{"compound": "CaZr8Mo4Sn3B20", "space_group": "R-3m", "system": "(0001) surface", "method": "the study of adsorption in HSE06 (starting from r²SCAN's structures)", "adsorption energy of H by HSE06 [eV]": 0.57, "adsorption energy of CO by HSE06 [eV]": -0.42, "adsorption energy of H less that of CO by HSE06 [eV]": 0.99}